First-principles data

With HSE06, we obtain for the (010) surface of CaS3O10 (P21/c) (ending in O (out of SO) over O, O, S (out of SO) and SO, from the bulk band edges) a VBM depth below vacuum of 10.00 eV.

With r2SCAN, we obtain for LaPdGa(100) (Pnma) (La-terminated, with Ga beneath) an outward relaxation of surface La atoms relative to the slab center of -0.17 Å.

Calculations on C incorporated on the As sublattice (CAs) in K₃BAs₂ (C2/c) (Δμ at the growth limit of lowest defect ΔHf) with r2SCAN+rVV10 with HSE06 band edges (remark: further charges may be stable) yield an energy of formation for net charge 0 with the electron chemical potential at the VBM of 2.24 eV and an energy of formation for net charge -1 with the electron chemical potential at the VBM of 3.59 eV.

With r2SCAN, we obtain for the (110) surface of HoCoGe2 (Cmcm) (ending in Ho over Ge) an average surface stress (fxx + fyy)/2 (positive in tension) of 2.0 N/m.

With r2SCAN with HSE06 band edges, we obtain for a Cs vacancy (VCs) in caesium sulphate (Pnma) (Wyckoff position 4c at (0.33, 0.25, 0.91)) (remark: further charges may be stable) an acceptor ionization energy (−/0) of 1.59 eV and a (−/0) thermodynamic transition level below the conduction band edge of 5.43 eV.

With r2SCAN, we obtain for distorted perovskite strontium hafnium sulfide(001) (terminated by 2 S, with S beneath, from the bulk band edges) an E_vac − E_CBM of 4.34 eV.

With r2SCAN with HSE06 band edges, we obtain for Co incorporated on the Mg sublattice (CoMg) in Mg₂GaPN₄ (Pmn2₁) a no. of unpaired electrons for defect charge +1 of 4, a no. of unpaired electrons for defect charge 0 of 3 and a no. of unpaired electrons for defect charge -1 of 2.

With r2SCAN+rVV10, we obtain for the (001) surface of NdScSb (I4/mmm) (ending in Nd over Sb) an average surface stress (fxx + fyy)/2 (positive in tension) of 0.4 N/m.